DFT results

OFR2 run on SnGe2SeTe2 (space group P-3m1) (remark: doubtful: it includes the strain energy of another functional's geometry) finished: ΔHf = -0.14 eV atom⁻¹
rSCAN run on low-temperature monoclinic BaBiO3 (space group P2_1/c) (remark: doubtful: it includes the strain energy of another functional's geometry) finished: ΔHf = -2.04 eV atom⁻¹
DFT (PBEsol) run on Au3In2 (space group Fddd) (remark: doubtful: it relaxed to a cell whose proportions differ from the given one's by over 8%) finished: ΔHf = -0.10 eV atom⁻¹
DFT (r2SCAN) run on RbIBr6 (space group P-1) finished: ΔHf = -0.74 eV atom⁻¹